Computed values

- NaRb2AsF6 (Fm-3m): N12 V/N 16.1 Å3/atom
- YSc3Pd4 (P4/mmm): HSE06 calculated Eg 0.00 eV
- W5V3 (Im-3m), +0.75% biaxial strain in the (110) plane: HSE06 near-Fermi-level density of states (DOS, window half-width ≈ 0.2 eV) 0.523 states/eV per atom, strain energy 1.563 meV/atom, mean in-plane stress (negative in compression) 1.996 GPa
- NaLi3Sr2S4 (Cm), on the lattice of NaLi3Sr2Se4: HSE06+BSE RI at 589 nm (incl. excitons) 2.280
- ZnMgS2 (P3m1), +1% uniaxial strain along [1-100]: PBEsol (remark: without LO-TO splitting) highest phonon wavenumber at q = 0 (without LO–TO splitting) 363 cm-1
- stannane (C2/c), at 1 GPa: HSE06+D3 (remark: doubtful: two programs disagree under rVV10) dilatation ΔV/V -17.27 %
- Pb2TlKCl6 (R3): r²SCAN V/N 33.5 Å3/atom
- LaYO2BrI (Imm2): rVV10 directionally averaged hole effective mass (harmonic mean) 0.892 m0, polycrystalline shear modulus in the Voigt-Reuss-Hill approximation 23.73 GPa, isotropic Young's modulus in the Voigt–Reuss–Hill (VRH) scheme 58.81 GPa, Γ-point frequency of the computational cell's topmost phonon branch 550.5 cm-1, mixing energy relative to Y2O2BrI and La2O2BrI in the P4mm structure 12.03 meV/atom, ν_VRH 0.239
- Cd2MgF6 (P-31m), on the lattice of MgZn2F6: PBEsol (remark: without LO-TO splitting) highest phonon wavenumber at q = 0 (without LO–TO splitting) 591 cm-1
- Cd4STeSe2 (Pc): HSE06 D_calc 5.393 g/cc, mean NN distance 2.618 Å, lattice constant a 7.136 Å, cell length b 7.572 Å, lattice parameter c 11.29 Å, β angle of the conventional unit cell 129.2 degrees
- SnCu2Mg (Fm-3m): r²SCAN calculated Eg 0.00 eV
- PbZnGeO4 (Pmc21): PBEsol formation enthalpy -1.02 eV/atom
- Sr2Ba2SbBr5 (Immm): r2SCAN+D3(BJ)-ATM relative permittivity εr (electronic contribution, averaged over directions) 3.917, orientationally averaged refractive index in the long-wavelength limit 1.979
- fergusonite LuNbO4 (C2/c), -1% biaxial strain in the (001) plane: PBEsol0+SOC calculated smallest direct gap 6.112 eV, strain energy 1.957 meV/atom, mean in-plane stress (negative in compression) -2.759 GPa
- TlMoOCl4 (C2), +1.5% biaxial strain in the (100) plane: r2SCAN+rVV10 lattice constant a 11.69 Å, cell length b 4.103 Å, lattice parameter c 7.442 Å, D_calc 4.555 g/cc, mean NN distance 2.288 Å, smallest first-neighbour distance of oxygen 1.684 Å
- aluminum antimonide (P63/mmc), +1% biaxial strain in the (0001) plane: PBEsol strain perpendicular to the (0001) plane -1.079 %